First-principles data

Formula & Symmetry & Functional & Average vibrational frequency of the tantalum atoms [cm^-1] & Average vibrational frequency of the vanadium atoms [cm^-1] & Average vibrational frequency of the oxygen atoms [cm^-1] \\
\hline
orthorhombic V2TaO6 & Amm2 & r2SCAN+U & 156 & 299 & 447 \\